DFT results

Crystal	Space group	System	Theory	Remark	Result
RhSi	Pnma	-	DFT-r2SCAN	-	bulk modulus K 218 GPa
gas-phase reaction BCl(CH3)2 + HCl → BCl2CH3 + CH4	-	-	PBE0-D3(BJ)//ωB97X-D3(BJ)	the same calculation in ωB97M-V missed its lab check on activation energies	ΔH‡ (298 K, singlet path, vs. separated reactants) 86.1 kJ mol⁻¹
zinc blende ZnO with Se on 8.33% of the anion sites	-	stress-free, Zn48O44Se4 cell	r2SCAN+rVV10	the same calculation in HSE06 missed its lab check	calculated energy gap (counting any defect levels) 0.80 eV
MoC	P-6m2	vacancy-mediated Rh diffusion, substitutional on the C site, paired with a C vacancy, chemical potentials limited by the elemental phases or spontaneous vacancy formation, competing compounds neglected	PBEsol on r2SCAN geometries	the same calculation in r2SCAN missed its lab check; an upper bound; diffusion in real samples may be far faster	Ea for diffusion, equilibrium cv, Mo-rich 3.46 eV; Ea for diffusion, equilibrium cv, C-rich 3.91 eV
second intermediate in the aqueous cleavage of the Si-N bond of Si(NHSiH3)(OH)2-NHSiH3 (a cluster model of silicon nitride) by acid hydrolysis with H3O⁺	-	3 further explicit waters, etchant at 1 mol/L, associative path; at this point: adduct	B3LYP-D4/C-PCM	-	length of the Si–N bond to the leaving group 2.027 Å
gas-phase protolysis SiH(N(CH3)2)3 + HCOOH → Si(N(CH3)2)3(OCHO) + H2	-	-	r2SCAN-D4//ωB97X-D3(BJ)	-	enthalpy change of the reaction at 298 K -110.4 kJ mol⁻¹
fluorinated monoclinic ZrO2(-111), with 18.0 F per nm²	-	reaction Zr(dmae)3* + F* → Zr vacancy + ZrF(dmae)3(g) (dmae = 2-dimethylaminoethoxide) at a top Zr atom (originally bonded to 6 F; already out on the surface, 6.4 Å from its lattice site), in a rebuilt form of the surface, 1.33 nm² cell	ωB97M-V//r2SCAN+rVV10	not checked against measurements; crowded by its periodic images; includes a rearrangement of the surface; the surface has many rebuilt forms, and lower ones may exist; the surface is metastable, as it has a lower form	energy change on desorption of the etch product 4.53 eV
clean α-Al2O3(1-102) surface	-	ordered monolayer of the amine C6H7N (R-NH2 → RNH2*, R = phenyl), 2.74 molecules/nm², 2 per cell	rev-vdW-DF2	this kind of calculation missed its lab check; such changes were mostly too negative	work function shift relative to the uncoated surface, from the vacuum potential step in the absence of band bending -1.53 eV